Be2Si8C9 [P3m1] by r²SCAN → shear modulus 179 GPa, Young's modulus 421 GPa
Sn11Ti3O7 [P1] by r²SCAN → shear modulus 33 GPa, Young's modulus 82 GPa